Simulation summary

| formula | symmetry | system | theory | remark | result |
|---|---|---|---|---|---|
| Br4FrRb3 | No. 65 | - | HSE | - | computed band gap 5.19 eV |
| RbCdAs | P4/nmm | - | SevenNet-0 (machine-learned potential) | - | shear modulus (Hill average) 7.05 GPa; Young's modulus (Hill average) 17.63 GPa; elastic constant C11 30.96 GPa; elastic constant C12 9.48 GPa; elastic constant C13 8.69 GPa; elastic constant C33 9.61 GPa |
| O6Sr2TiZr | No. 12 | - | GGA-PBEsol | - | electron effective mass 0.70 m_e |
| FeIr2Cd3 | P4/mmm | on the lattice of FeIr2Al3 | MS2 | - | magnetic moment 0.44 μB/atom |
| Ba2ZnWO6 | Fm-3m | - | r²SCAN | - | lowest optical phonon at the zone centre (negative if imaginary) 120.3 cm⁻¹; mean electronic relative permittivity 4.566; long-wavelength refractive index (mean over directions) 2.137; birefringence (extraordinary less ordinary index) 0.000 |
| Mo4TaW | No. 65 | - | AM05 | - | density of states within about 0.2 eV of the Fermi level 0.483 states/eV per atom |
| HgSe2Zn | No. 156 | - | HSE | - | volume 26.3 Å³/atom |
| CoNbNi3Rh | No. 160 | - | GGA-PBEsol | not the ground state | energy of mixing from NbRhNi4 and NbRhCo4 in the F-43m structure 23.06 meV/atom; Poisson's ratio (Hill average) 0.284; longitudinal speed of sound in a polycrystal 6.330 km/s; transverse speed of sound in a polycrystal 3.478 km/s; elastic Debye temperature 506.3 K |
| C2In2LaN | No. 164 | - | WC | - | lowest optical phonon at the zone centre (negative if imaginary) -167.9 cm⁻¹ |
| NbW | No. 11 | - | r²SCAN | - | electron-phonon coupling constant λ 0.314; electrons' mean free path at 300 K 12.64 nm |
| BiSbSc2 | No. 194 | - | HSE | - | bulk modulus 68 GPa |
| S2Se4WZr2 | No. 156 | - | GFN1-xTB (tight binding) | doubtful: it relaxed to a cell whose proportions differ from the given one's by over 8% | lowest optical phonon at the zone centre (negative if imaginary) -82.25 cm⁻¹ |
| FrAuS | Cmcm | - | r2SCAN+rVV10 | - | hole mass (harmonic mean over directions) 0.308 m_e |
| NbW4 | No. 87 | - | WC | - | density of states within about 0.2 eV of the Fermi level 0.398 states/eV per atom |
| Ag2B | No. 58 | in the Pt2B lattice | HSE | - | computed band gap 0.00 eV |
| As2BiSb | No. 160 | +1% strain along [1-100], no Poisson relaxation | HSE06+D3(BJ) | - | computed band gap 0.00 eV |
| AgMgSn2 | No. 123 | - | r²SCAN | - | volume 22.5 Å³/atom |
| InScAl3Sb5 | Imm2 | - | PET-OMat-S (machine-learned potential) | - | volume 32.6 Å³/atom |
| Cd2Rb2S4Sr | No. 12 | - | r²SCAN | without LO-TO splitting | highest zone-center phonon 295 cm-1 |
| Ag2MgS4Sn | No. 111 | - | PET-OMAD-S (machine-learned potential) | - | bulk modulus 58 GPa |
| Cd5Hg3S8 | No. 156 | - | GGA-PBEsol | - | elastic constant C33 93.95 GPa; elastic constant C44 14.34 GPa; Poisson's ratio (Hill average) 0.374; longitudinal speed of sound in a polycrystal 3.750 km/s; transverse speed of sound in a polycrystal 1.683 km/s; elastic Debye temperature 193.4 K |
| BaCuGe3 | No. 107 | - | SevenNet-0 (machine-learned potential) | - | volume 21.8 Å³/atom |
| AgCd2AlSe4 | I-4 | at 2 GPa | GGA-PBEsol | without LO-TO splitting | highest zone-center phonon 361 cm-1 |
| Cs3Au3P2 | R-3m | - | GGA-PBEsol | without LO-TO splitting | highest zone-center phonon 320 cm-1 |